DFT results

DFT (r2SCAN) run on Ta₄GeP [P4/mcc] finished: Drude plasma frequency = 3.20 eV, Fermi velocity vF (rms) = 3.34 ×10⁵ m/s, figure of merit ρ0λ = 20.4 ×10⁻¹⁶ Ω m², smallest principal plasma frequency = 3.06 eV, ħω_p (max) = 3.46 eV, ρλ along the most favorable axis = 18.6 ×10⁻¹⁶ Ω m²
DFT (r2SCAN) run on RuMoZr₂ [P4/mmm] finished: Drude plasma frequency = 6.48 eV, Fermi velocity vF (rms) = 6.17 ×10⁵ m/s, figure of merit ρ0λ = 7.54 ×10⁻¹⁶ Ω m², smallest principal plasma frequency = 6.13 eV, ħω_p (max) = 6.65 eV, ρλ along the most favorable axis = 6.99 ×10⁻¹⁶ Ω m²
DFT (r2SCAN) run on Au₆PdSc [C2/m] finished: Drude plasma frequency = 4.86 eV, Fermi velocity vF (rms) = 6.46 ×10⁵ m/s, figure of merit ρ0λ = 14.3 ×10⁻¹⁶ Ω m², smallest principal plasma frequency = 4.48 eV, ħω_p (max) = 5.10 eV, ρλ along the most favorable axis = 13.1 ×10⁻¹⁶ Ω m²
DFT (r2SCAN) run on Mg8Ni2In [C2/m] finished: Drude plasma frequency = 4.93 eV, Fermi velocity vF (rms) = 7.06 ×10⁵ m/s, figure of merit ρ0λ = 15.4 ×10⁻¹⁶ Ω m², smallest principal plasma frequency = 4.10 eV, ħω_p (max) = 5.53 eV, ρλ along the most favorable axis = 13.0 ×10⁻¹⁶ Ω m²
DFT (r2SCAN) run on Sc₄SeS₂ [R3̄m] finished: Drude plasma frequency = 1.50 eV, Fermi velocity vF (rms) = 1.95 ×10⁵ m/s, figure of merit ρ0λ = 46.8 ×10⁻¹⁶ Ω m², smallest principal plasma frequency = 1.15 eV, ħω_p (max) = 1.65 eV, ρλ along the most favorable axis = 39.3 ×10⁻¹⁶ Ω m²
DFT (r2SCAN) run on Ga₃CuTa₂ [P6₃/mmc] finished: Drude plasma frequency = 2.62 eV, Fermi velocity vF (rms) = 4.63 ×10⁵ m/s, figure of merit ρ0λ = 35.1 ×10⁻¹⁶ Ω m², smallest principal plasma frequency = 2.28 eV, ħω_p (max) = 3.19 eV, ρλ along the most favorable axis = 25.0 ×10⁻¹⁶ Ω m²
DFT (r2SCAN) run on Ag₂Ba₈As [Cm] finished: Drude plasma frequency = 0.95 eV, Fermi velocity vF (rms) = 1.59 ×10⁵ m/s, figure of merit ρ0λ = 94.0 ×10⁻¹⁶ Ω m², smallest principal plasma frequency = 0.88 eV, ħω_p (max) = 0.99 eV, ρλ along the most favorable axis = 85.0 ×10⁻¹⁶ Ω m²
DFT (r2SCAN) run on YMgPt6 [P4/mmm] finished: Drude plasma frequency = 4.82 eV, Fermi velocity vF (rms) = 4.07 ×10⁵ m/s, figure of merit ρ0λ = 9.50 ×10⁻¹⁶ Ω m², smallest principal plasma frequency = 4.29 eV, ħω_p (max) = 5.06 eV, ρλ along the most favorable axis = 8.80 ×10⁻¹⁶ Ω m²